First-principles data

H2* + O* → OH* + H* on Ru(0001) (11.8 O/nm² precoverage), 1.02 nm² cell by RPBE//rev-vdW-DF2 (remark: a stray imaginary mode, so a lower structure may lie near) => activation energy relative to the separately adsorbed reactants 1.15 eV
reaction of adsorbed cyclo[C(CHCH)CHCHCHCH] with adsorbed O to adsorbed cyclo[C(CCH)CHCHCHCH] and OH on Mo(110) by RPBE//rev-vdW-DF2 => activation energy relative to the separately adsorbed reactants 1.88 eV